We ran HSE06 on C2 Ge1 Si1 Ta4 [P-6m2] and found that its theoretical electronic band gap is 0.00 eV. We ran PBEsol on Ir5 Rh3 [P4/mmm] and found that its theoretical electronic band gap is 0.00 eV. When As2 Ca1 Mg2 [P-3m1] is calculated with PBEsol, the theoretical electronic band gap is 1.15 eV. We ran TM on Mo1 Si2 V1 [P2/m] (at the lattice parameters of TiVSi$_2$) and found that its theoretical electronic band gap is 0.00 eV.